{"compound": "gas-phase DI process e⁻ + TeCl(NCO) → 2e⁻ + TeCl⁺ + NCO", "method": "ωB97M-V//ωB97X-D3(BJ)", "remark": "not checked against measurements", "thermochemical threshold energy at 0 K [eV]": 11.32}
{"compound": "dissociation of an isolated SOCl2 molecule into SCl2 and O⁻ upon capture of a free electron", "method": "CCSD(T)//ωB97X-D3(BJ)", "remark": "not checked against measurements", "thermochemical threshold energy at 0 K [eV]": 2.92}
{"compound": "dissociative electron ionisation of an isolated CHF2O molecule giving neutral CHF2, O⁺ and 2 outgoing electrons", "system": "parent molecule: difluoromethoxy radical", "method": "B2GP-PLYP-D3(BJ)//ωB97X-D3(BJ)", "remark": "not checked against measurements", "thermochemical threshold energy at 0 K [eV]": 17.76}
{"compound": "gas-phase dissociative electron attachment e⁻ + SiCl3(OMe) → SiCl2(OMe) + Cl⁻", "method": "PBE0-D3(BJ)//ωB97X-D3(BJ)", "remark": "not checked against measurements", "thermochemical threshold energy at 0 K [eV]": 1.18}
{"compound": "dissociation of an isolated HCOF molecule into CHF and O⁻ upon capture of a free electron", "method": "r2SCAN-D4//ωB97X-D3(BJ)", "remark": "not checked against measurements", "thermochemical threshold energy at 0 K [eV]": 6.62}
{"compound": "gas-phase dissociative ionization e⁻ + InMe2(iPr) → InMe2⁺ + iPr + 2 e⁻", "method": "r2SCAN-D4//ωB97X-D3(BJ)", "remark": "not checked against measurements", "thermochemical threshold energy at 0 K [eV]": 7.85}
{"compound": "the gas-phase dissociative electron attachment e⁻ + InCl(NH2)2 → In(NH2)2 + Cl⁻", "method": "PBE0-D3(BJ)//ωB97X-D3(BJ)", "remark": "not checked against measurements", "thermochemical threshold energy at 0 K [eV]": 0.46}
{"compound": "dissociative attachment process e + SbCl2I → Cl + SbClI⁻ in the gas phase", "method": "r2SCAN-D4//ωB97X-D3(BJ)", "remark": "not checked against measurements; a ground state's spin is unsure", "thermochemical threshold energy at 0 K [eV]": 1.27}
{"compound": "gas-phase dissociative ionization e⁻ + ZrCp(OH)3 → Zr(OH)3 + Cp⁺ + 2 e⁻", "method": "r2SCAN-D4//ωB97X-D3(BJ)", "remark": "not checked against measurements", "thermochemical threshold energy at 0 K [eV]": 11.98}
{"compound": "Ru(C4H6)⁻ formation from gaseous Ru(C4H6)(CO) by electron-induced dipolar dissociation with loss of CO⁺", "system": "ligand: butadiene", "method": "r2SCAN-D4//ωB97X-D3(BJ)", "remark": "not checked against measurements", "thermochemical threshold energy at 0 K [eV]": 16.02}
{"compound": "dissociation of an isolated ReOF5 molecule into ReOF4 and F⁻ upon capture of a free electron", "method": "r2SCAN-D4//ωB97X-D3(BJ)", "remark": "not checked against measurements", "thermochemical threshold energy at 0 K [eV]": -0.06}
{"compound": "gas-phase dissociative electron attachment e⁻ + SiCl(NMe2) → SiCl⁻ + NMe2", "method": "r2SCAN-D4//ωB97X-D3(BJ)", "remark": "not checked against measurements", "thermochemical threshold energy at 0 K [eV]": 2.44}
{"compound": "NCO⁻ formation via Al atom loss upon electron attachment to gas-phase Al(NCO)", "method": "ωB97M-V//ωB97X-D3(BJ)", "remark": "not checked against measurements", "thermochemical threshold energy at 0 K [eV]": 1.86}
{"compound": "gas-phase dissociative electron attachment e⁻ + In(dmp) → In⁻ + dmp", "system": "dmp: 3-dimethylaminopropyl", "method": "r2SCAN-D4//ωB97X-D3(BJ)", "remark": "not checked against measurements; an atom's spin-orbit lowering may be too small", "thermochemical threshold energy at 0 K [eV]": 1.85}
{"compound": "ion-pair production in the gas phase (e + VCl3(NCO) → VCl2(NCO)⁺ + Cl⁻ + e)", "method": "r2SCAN-D4//ωB97X-D3(BJ)", "remark": "not checked against measurements", "thermochemical threshold energy at 0 K [eV]": 8.51}
{"compound": "gas-phase electron-impact dissociative ionization e + ReCl4 → ReCl3⁺ + Cl + 2e", "method": "B2GP-PLYP-D3(BJ)//ωB97X-D3(BJ)", "remark": "not checked against measurements", "thermochemical threshold energy at 0 K [eV]": 11.47}